Simulation summary

We ran r2SCAN+rVV10 on monoclinic Sr2GeSb2 (P2_1/c) and found that its calculated direct band gap with SOC is 0.83 eV.
When triclinic SiH3Te (P-1) is calculated with r2SCAN+rVV10, the calculated direct band gap with SOC is 0.36 eV.
We ran r2SCAN+rVV10 on monoclinic BaCa2SnI8 (P2/m) and found that its calculated direct band gap with SOC is 2.63 eV.
When tetragonal PtGaTaO6 (P4_2nm) is calculated with DFT (r2SCAN), the calculated direct band gap with SOC is 1.80 eV.
We ran r2SCAN+rVV10 on monoclinic Cs2KPaS4 (P2/m) and found that its calculated direct band gap with SOC is 1.70 eV.
We ran DFT (r2SCAN) on tetragonal Sr2Pa2O5Se2 (I4/mmm) and found that its calculated direct band gap with SOC is 1.94 eV.
When tetragonal AgAuGa2Se4 (I-4) is calculated with r2SCAN+rVV10, the calculated direct band gap with SOC is 0.20 eV.
When Sr2I3Br (C2/m) is calculated with r2SCAN+rVV10, the calculated direct band gap with SOC is 4.05 eV.